Simulation summary

Task: estimate the r2SCAN result for a substitutional Nb impurity at the Zr site (NbZr) in ZrMoAl6 in P4/mmm, #123 (1 in 4).
Answer: substitutional energy 0.10 eV

Task: estimate the AM05 result for a substitutional N impurity at the O site (NO) (next to 2 Ca and 3 In) in CaIn2O4 in Cmcm, #63 (1 in 16) (remark: doubtful: it includes the strain energy of another functional's geometry).
Answer: substitutional energy 4.76 eV

Q: What does PBEsol give for a substitutional Sn impurity at the Mg site (SnMg) in CaMgCu in P2_1/c, #14 (1 in 8)?
A: The substitutional energy is -1.11 eV.

Task: estimate the r2SCAN result for a substitutional Au impurity at the Bi site (AuBi) (site 2 of 2) in rhombohedral BaBiO3 (1 in 6).
Answer: substitutional energy 3.24 eV

Q: What does r2SCAN+rVV10 give for a substitutional Rh impurity at the Ag site (RhAg) in L12 Ag3In (1 in 24)?
A: The substitutional energy is -0.24 eV.

Q: What does PBEsol give for a substitutional Cd impurity at the Zn site (CdZn) in Ir3ZnGa2 in P4/mmm, #123 (1 in 4)?
A: The substitutional energy is 1.16 eV.

Task: estimate the rev-vdW-DF2 result for a substitutional Al impurity at the Si site (AlSi) in InSiS3 in P-31m, #162 (1 in 6) (remark: doubtful: the cell isn't fully relaxed).
Answer: substitutional energy 0.30 eV

Task: estimate the r2SCAN result for a substitutional Zn impurity at the Sn site (ZnSn) in U2Ru2Sn in P4/mbm, #127 (1 in 6).
Answer: substitutional energy 0.76 eV

Q: What does PET-OMat-S (machine-learned potential) give for a substitutional Hf impurity at the Zr site (HfZr) in ZrTiO4 in P2/c, #13 (1 in 4)?
A: The substitutional energy is -0.25 eV.

Q: What does r2SCAN+D3(BJ)-ATM give for a substitutional Y impurity at the Nb site (YNb) (6-fold site) in Nb3B2 in P4/mbm, #127 (1 in 18) (remark: doubtful: it includes the strain energy of another functional's geometry)?
A: The substitutional energy is 2.53 eV.

Task: estimate the PET-OMat-S (machine-learned potential) result for a substitutional P impurity at the N site (PN) in cubic antiperovskite Sr3NBi (1 in 7).
Answer: substitutional energy -0.05 eV

Task: estimate the PBEsol result for a substitutional S impurity at the O site (SO) (3-fold site) in AgPd2AuO4 in P2/m, #10 (1 in 12) (remark: doubtful: it relaxed to a cell whose proportions differ from the given one's by over 8%).
Answer: substitutional energy 0.52 eV